{"formula": "hydroxylated α-Al2O3(0001), with 15.3 bridging OH per nm²", "case": "O atom (in Cl3MoO; bonded to Mo) of the adsorbed product of the step O-H* + MoOCl4 → O-MoOCl3* + HCl, coverage 0.73 per nm²", "xc": "r2SCAN ΔSCF on r2SCAN+rVV10 geometries", "remark": "not checked against measurements; the product may have lower forms; less sure, as electrons probably drifted into a level that the hole pulls down", "core-level O 1s binding-energy shift (relative to O bonded to Mo in gaseous MoOCl4) [eV]": -4.05, "final-state (screening) part of the O 1s shift (relative to O bonded to Mo in gaseous MoOCl4) [eV]": -1.16}
{"formula": "tetragonal SrTiO3", "sg": "I4/mcm", "case": "H at an interstitial site paired with a Sr monovacancy, charge 0, spin 1/2, about C1 symmetry, nucleus: H with 1 O at 0.97 Å, part of the defect, 3.6 Å from the atom with the most spin", "xc": "PBEsol on HSE06 geometries", "remark": "this charge is never the stable one; some of the distortion may be the host's own", "isotropic ¹H hyperfine coupling a [MHz]": -0.01, "axial ¹H hyperfine coupling b (A∥ = a + 2b) [MHz]": 0.94, "net spin on the atom (in its Voronoi cell) [electrons]": 0.000}
{"formula": "low-density amorphous structure of InGaZnO4 at 5.53 grams per cubic centimetre", "case": "O atom (bonded to 3 In and 1 Ga at 2.00 to 2.26 Å), melt-quench model no. 3, without defects", "xc": "r2SCAN with semicore states", "remark": "such values missed their lab check; a learned potential made the glass", "quadrupole coupling C_Q of ¹⁷O [MHz]": -2.57}
{"formula": "gas-phase DEA channel SiH3(OAc) + e⁻ → SiH3 + OAc⁻", "xc": "r2SCAN-D4//ωB97X-D3(BJ)", "remark": "not checked against measurements", "thermochemical threshold energy at 0 K [eV]": 1.49}